First-principles data

We ran r²SCAN on SiGe (F-43m) with Cd on 6.25% of the Si sites (1.5×10²¹ cm⁻³) (ordered alloy, periodic array of neutral dopants, at the undoped r2SCAN lattice, no spin-orbit coupling) (remark: the same calculation in HSE06 missed its lab check) and found that its theoretical bandgap shift upon doping, measured between the host-like band edges is -0.346 eV.
We ran HSE06 on r2SCAN geometries on heavily Zn-doped 4H-SiC (P6_3mc) with 2.78% substitution on the C sublattice (1.3×10²¹ cm⁻³) (periodic array of neutral dopants, site beside 4 Si (hexagonal), at the undoped r2SCAN lattice, site symmetry 3m, no spin-orbit coupling) (remark: not checked against measurements; another form is close in energy, and other methods may prefer it; other states lie between the host-like edges) and found that its theoretical bandgap shift upon doping, measured between the host-like band edges is 0.221 eV and its theoretical energy gap between the highest occupied and lowest unoccupied bands of the doped cell on the k-point mesh is 0.263 eV.
We ran r²SCAN on the F-43m BP host with tin incorporated at 1.56% of the boron lattice positions (6.7×10²⁰ cm⁻³) (periodic array of neutral dopants, at the undoped r2SCAN lattice, no spin-orbit coupling) (remark: the same calculation in HSE06 missed its lab check) and found that its theoretical bandgap shift upon doping, measured between the host-like band edges is -0.074 eV.